Simulation summary

(0001) face of beta-Si3N4 bearing 6.0 NH2 and 6.0 NH species per square nanometre, C atom (in a molecule with no bond to the surface; bonded to 3 H and N; one of 4 alike) of intact adsorbed Zr(NEtMe)4, coverage 0.67 per nm² | r2SCAN on r2SCAN+rVV10 geometries | Bader atomic charge q(C) in the electronic ground state: 0.40 e | C Bader charge (core-hole state, incl. hole charge): -0.76 e | Bader electrons gained by the adsorbate upon core-hole creation (overestimates the charge transfer): 0.06 | initial-state C 1s CLS range over like atoms (max − min): 0.24 eV
(101)-oriented α-cristobalite SiO2 with a single-silanol surface concentration of 4.9 × 10¹⁴ cm⁻², C atom (in a molecule with no bond to the surface; bonded to 3 H and C; one of 2 alike) of intact adsorbed SiH3(NEt2), coverage 0.61 per nm² | r2SCAN on r2SCAN+rVV10 geometries | Bader atomic charge q(C) in the electronic ground state: 0.00 e | C Bader charge (core-hole state, incl. hole charge): -1.08 e | Bader electrons gained by the adsorbate upon core-hole creation (overestimates the charge transfer): 0.06 | initial-state C 1s CLS range over like atoms (max − min): 0.09 eV
hydroxylated monoclinic HfO2(-111) surface (2.3 terminal OH/nm², 2.3 bridging OH/nm²), C atom (bonded to 3 H and C; one of 2 alike) of intact adsorbed SiH3(NEt2), coverage 0.76 per nm² | r2SCAN on r2SCAN+rVV10 geometries | Bader atomic charge q(C) in the electronic ground state: 0.02 e | C Bader charge (core-hole state, incl. hole charge): -1.11 e | Bader electrons gained by the adsorbate upon core-hole creation (overestimates the charge transfer): 0.15 | initial-state C 1s CLS range over like atoms (max − min): 0.20 eV
hydroxyl-covered (0001) face of alpha-Al2O3 bearing 15.3 bridged OH groups per square nanometre, C atom (in C4H13AlN; bonded to 2 H, N and C) of the adsorbed product of the step O-H* + AlH3(NEtMe2) → O-AlH2(NEtMe2)* + H2, coverage 0.73 per nm² | r2SCAN on r2SCAN+rVV10 geometries (remark: the product may have lower forms) | Bader atomic charge q(C) in the electronic ground state: 0.28 e | C Bader charge (core-hole state, incl. hole charge): -0.78 e | Bader electrons gained by the adsorbate upon core-hole creation (overestimates the charge transfer): 0.09
4H-SiC, vanadium dopant on a Si site complexed with an interstitial H atom, 4H polytype, charge +2, on the Si site with 4 C at 1.88 to 1.89 Å, atom: C with 1 H at 1.09 Å and 3 Si at 1.87 Å, 1.1 Å from the defect | r2SCAN | ground-state q_Bader(C): -1.95 e | defect-induced change in the Bader charge on carbon: 0.78 e
p(2×2) asymmetric-dimer phase of clean Si0.5Ge0.5(100), C atom (in C9H17HfN2; bonded to H, 2 C and Hf; one of 5 alike) of reacted HfCp(NMe2)3 (split into C9H17HfN2 (on Ge) and C2H6N (on Si)), coverage 0.82 per nm² | r2SCAN on r2SCAN+rVV10 geometries (remark: one random arrangement of the alloy; other products may be lower) | Bader atomic charge q(C) in the electronic ground state: -0.20 e | C Bader charge (core-hole state, incl. hole charge): -1.31 e | Bader electrons gained by the adsorbate upon core-hole creation (overestimates the charge transfer): 0.20 | initial-state C 1s CLS range over like atoms (max − min): 0.12 eV
clean (10-10) surface of wurtzite ZnO, C atom (in CH3; bonded to 3 H, and to Zn of the surface) of the adsorbed product of the step InMe3 → InMe2* + Me*, coverage 0.75 per nm² | r2SCAN on r2SCAN+rVV10 geometries (remark: the product may have lower forms) | Bader atomic charge q(C) in the electronic ground state: -0.29 e | C Bader charge (core-hole state, incl. hole charge): -1.16 e | Bader electrons gained by the adsorbate upon core-hole creation (overestimates the charge transfer): 0.39